orthorhombic ScCaAsO [Pmma, orthorhombic], P-for-O substitution (P_{O}), sublattice concentration 1/8 by AM05 (remark: doubtful: it includes the strain energy of another functional's geometry) → substitutional energy 6.67 eV
ilmenite-type magnesium metagermanate [R-3, rhombohedral], Lu-for-Mg substitution (Lu_{Mg}), sublattice concentration 1/8 by rev-vdW-DF2 (remark: doubtful: it includes the strain energy of another functional's geometry) → substitutional energy -0.16 eV
monoclinic Ga2Sr3GeSi [C2, monoclinic], Sb-for-Ge substitution (Sb_{Ge}), sublattice concentration 1/5 by BEEF-vdW (remark: doubtful: it includes the strain energy of another functional's geometry) → substitutional energy -0.32 eV
Au4AgCu2Sn5 [P3m1], Ga substituting for Au (site 2 of 4), 1 in 12 by HSE → substitutional energy 0.47 eV
Ta3WIr4 [Pmmm], Cu substituting for Ir (next to 4 Ir and 8 Ta), 1 in 16 by GGA-PBEsol → substitutional energy 1.34 eV
monoclinic sodium hexafluoroscandate, Cd-for-Sc substitution (Cd_{Sc}), sublattice concentration 1/4 by PET-OMat-S (machine-learned potential) → substitutional energy 9.12 eV
tetragonal ScSbO4 [I4_1md, tetragonal], Sn-for-Sb substitution (Sn_{Sb}), sublattice concentration 1/4 by PET-OMat-S (machine-learned potential) → substitutional energy 1.07 eV
monoclinic InTlNa2S4 [P2/m, monoclinic], Se-for-S substitution (Se_{S}) (next to 2 In, 3 Na and 1 Tl), sublattice concentration 1/16 by HSE → substitutional energy 0.14 eV